Q: What does r²SCAN+rVV10 give for Ir₅La [No. 191]?
A: The magnetic moment is 0.00 μB/atom.

Task: estimate the r²SCAN+rVV10 result for the (001) surface plane of Cr₂HgO₇ [No. 5] (without spin polarization).
Answer: surface energy 0.27 J/m2

Task: estimate the r²SCAN+rVV10 result for In₂Lu₄Se₇ [No. 65].
Answer: magnetic moment 0.00 μB/atom

Q: What does GGA-PBE give for the (10-11) surface plane of Ir₂Ba [No. 191]?
A: The work function is 3.52 eV.